First-principles data

crystal & symmetry & functional & remark & formation energy [eV per atom] \\
\hline
Ca1 Ga2 Mg5 & Immm & DFT-PBEsol & - & -0.19 \\
Al5 As3 Se3 & Pmm2 & SevenNet-0 (machine-learned potential) & - & -0.65 \\
Cd2B2SiO7 & P-421m & SevenNet-0 (machine-learned potential) & - & -2.12 \\
Al2 W1 Zn1 & I$\bar{4}$m2 & DFT-HSE06 & doubtful: it includes the strain energy of another functional's geometry & -0.12 \\
Cu2CrSiSe4 & I-42m & PET-OMat-S (machine-learned potential) & - & -0.26 \\
Cd1 Sn4 Te5 & I4 & DFT-HSE06 & doubtful: it includes the strain energy of another functional's geometry & -0.28 \\
Ag1 As1 F1 La1 & P4/nmm & DFT-PBEsol & - & -1.91 \\
ordered In$_{0.75}$Ga$_{0.25}$P$_{0.5}$As$_{0.5}$ & Cmm2 & DFT (LDA) & doubtful: it includes the strain energy of another functional's geometry & -0.23 \\
V3In & P4/mmm & DFT-HSE06 & - & -0.06 \\
As1 O6 Sb1 Sr1 & P$\bar{3}$1c & DFT-PBEsol & - & -1.94 \\
HfTiS2Se2 & P-3m1 & r²SCAN+D3(BJ) & - & -1.52 \\
Cs2PuO2Br4 & C2/m & DFT-r2SCAN & doubtful: it includes the strain energy of another functional's geometry & -2.20 \\
Cs1 Rh1 Se2 & R$\bar{3}$m & DFT-PBEsol & - & -0.70 \\
Pd6 Te1 & R$\bar{3}$m & RPA@r²SCAN & - & -0.16 \\
C$_{16}$H$_{12}$Te$_{2}$ & P2$_{1}$ & DFT (LDA) & doubtful: it includes the strain energy of another functional's geometry & 0.08 \\
Hg2Sn2TeSSe2 & Cm & r²SCAN+rVV10 & doubtful: it includes the strain energy of another functional's geometry & -0.22 \\